Ti3Co4Zn (space group R-3m), (11-20) surface / RPBE (remark: on (11−20), next to Ti, at a higher saddle than the lowest, with the bond at 1.15 Å) / transition-state energy for splitting N2 in RPBE: -0.021 eV
α-MoSi2 (space group I4/mmm), (001) surface / RPBE (remark: on (001), next to Mo and Si, at a higher saddle than the lowest, with the bond at 1.21 Å) / transition-state energy for splitting N2 in RPBE: 1.33 eV
Hf$_{3}$BN$_{2}$(010) (space group Immm, orthorhombic) / RPBE (remark: on (010), next to B and Hf, at a higher saddle than the lowest, with the bond at 1.30 Å) / transition-state energy for splitting N2 in RPBE: 1.315 eV
Ti$_{4}$CN$_{3}$(01$\bar{1}$8) (space group R$\bar{3}$m, rhombohedral) / RPBE (remark: on (01−18), next to C and Ti, at a higher saddle than the lowest, with the bond at 1.57 Å) / transition-state energy for splitting N2 in RPBE: 3.082 eV